Compound  Symmetry  System  Theory  Result
La2Pt3NiIn2  P3m1  (11-20) surface, 9.1 Å film  r2SCAN  average nearest-neighbour interatomic distance 2.736 angstrom; slab thickness between the outermost nuclei 6.959 angstrom; minimum interatomic distance 2.575 angstrom
Nb$_{2}$VWC$_{3}$(11$\bar{2}$0) surface  R3m, #160  film thickness 4.6 Å  r2SCAN  average nearest-neighbour interatomic distance 2.035 angstrom; slab thickness between the outermost nuclei 3.278 angstrom; minimum interatomic distance 1.916 angstrom
Y$_{3}$FeAg  -  slab cut parallel to the (010) plane, ~8 Å thick, indexed on the ordered crystal's axes, outermost Ag replaced by Cu  PBEsol  average nearest-neighbour interatomic distance 2.583 angstrom; thickness between the outermost atoms 5.836 angstrom; d$_{NN}$ between a substituted site and the rest of the film 2.809 angstrom
Rh$_{3}$Sn(100) surface  I4/mmm, #139  film thickness 4.0 Å  r2SCAN  average nearest-neighbour interatomic distance 2.629 angstrom; slab thickness between the outermost nuclei 2.405 angstrom; minimum interatomic distance 2.591 angstrom
Nb$_{5}$Ni  -  slab cut parallel to the (010) plane, film thickness ~13 Å, {110}-oriented with respect to the parent cubic axes, Ta in place of the outermost Nb  PBEsol  average nearest-neighbour interatomic distance 2.675 angstrom; thickness between the outermost atoms 10.99 angstrom; d$_{NN}$ between a substituted site and the rest of the film 2.713 angstrom
Zr2Sn  P63/mmc  (11-20) surface, 10.0 Å film  r2SCAN  average nearest-neighbour interatomic distance 2.958 angstrom; slab thickness between the outermost nuclei 8.103 angstrom; minimum interatomic distance 2.926 angstrom
RbInP(010) surface  C2/m, #12  film thickness 4.2 Å  HSE06  average nearest-neighbour interatomic distance 2.753 angstrom; slab thickness between the outermost nuclei 3.384 angstrom; minimum interatomic distance 2.492 angstrom
BaRhZn$_{2}$(11$\bar{2}$0) surface  R3m, #160  film thickness 6.5 Å  PBEsol  average nearest-neighbour interatomic distance 2.601 angstrom; slab thickness between the outermost nuclei 5.129 angstrom; minimum interatomic distance 2.466 angstrom